First-principles data

## MoReS₄, two-dimensional crystal
DFT (LDA) results
E_vac − E_F: 4.71 eV

## TiSnSe₄, two-dimensional crystal, +3.2% equibiaxial in-plane strain
DFT-PBEsol results
E_vac − E_F: 5.98 eV

## VSnS₂Se₂, two-dimensional crystal, +1.5% in-plane uniaxial strain perpendicular to the shortest lattice vector, other dimensions fixed
DFT-PBE results
E_vac − E_F: 5.69 eV

## HfSnSe₂S₂, two-dimensional crystal, uniaxial strain of +1.6% in the sheet plane, transverse to the shortest primitive vector
DFT-PBE results
remark: doubtful
E_vac − E_F: 6.01 eV

## NbMoTe4, sheet
DFT-PBE results
E_vac − E_F: 5.00 eV

## NbSe2, sheet
DFT-r2SCAN results
E_vac − E_F: 5.71 eV

## Mo3SnTe8, sheet, +1.2% biaxial strain in its plane
DFT (LDA) results
remark: doubtful
E_vac − E_F: 4.79 eV

## FeS, two-dimensional crystal, uniaxial strain of +0.75% in the sheet plane, transverse to the shortest primitive vector
optB88-vdW results
E_vac − E_F: 4.91 eV

## TaS2, sheet
DFT-PBEsol results
E_vac − E_F: 5.06 eV

## ZrSnSe4, sheet
DFT-PBE results
E_vac − E_F: 5.79 eV

## C, two-dimensional crystal, +0.8% equibiaxial in-plane strain
AM05 results
remark: doubtful
E_vac − E_F: 4.51 eV

## TiSSe, two-dimensional crystal, using the MoSSe cell parameters
DFT (LDA) results
E_vac − E_F: 5.89 eV